Computed values

Al with 0.15% Ca, 200 nm grains and Σ5(310) boundaries was studied in PBE segregation energy in McLean's isotherm, where its residual solute content in the grains equals 0.086 at%.